crystal  symmetry  case  method  E_strained − E_unstrained [meV per atom]  average in-plane stress (tensile positive) [GPa]
Cu4ZnCdSn2S8  C2  +1% biaxial strain in the (001) plane  PET-OMat-S (machine-learned potential)  1.429  1.107